Simulation summary

[DFT (LDA)] Zn3PbSe4 [Pm-3m]: average volume per atom = 20 Å3/atom
[HISS+SOC] IrAsTe(001) surface [P2_1/c, no. 14], film 12.4 angstroms in thickness (remark: doubtful: it includes the strain energy of another functional's geometry): γ_surf = 1.1 J/m²
[rVV10] InGaSSe [P3m1], sheet, 4 layers (remark: doubtful: the gap is so narrow that the bands may be inverted): hole effective mass mh* harmonically averaged over directions = 1.315 m_e
[DFT-PBEsol] SrAg2GaSi [I4mm], (100) surface, 6.7 Å film: WF = 3.8 eV
[DFT-PBEsol] TiPdGe [P-62m], Fe substituting for Pd, 1 in 9: D(E) averaged from about 0.4 eV below to about 0.4 eV above EF = 0.616 states/eV per atom, spin polarisation near the Fermi level = 0.02 %, net μ_spin per cell = 0.925 μB, largest single-site spin moment (m_max) = 1.003 μB
[BEEF-vdW] Y3NbRu4 [P4/mmm], neutral Ru-on-Nb antisite, 32-atom cell: D(E) averaged from about 0.4 eV below to about 0.4 eV above EF = 0.725 states/eV per atom
[DFT-PBEsol] BaMo2F8 [Immm, no. 71], neutral F vacancy defect (VF) (site 1 of 3), 33-atom supercell (remark: not the ground state): calculated width of the largest electronic gap close to EF = 0.564 eV, calculated energy gap between occupied and unoccupied states = 0.564 eV
[DFT-HSE06] Ni8N(111) surface [Fm-3m, no. 225], film 8.2 angstroms in thickness: net magnetic moment μ = 0.7 μ_B/atom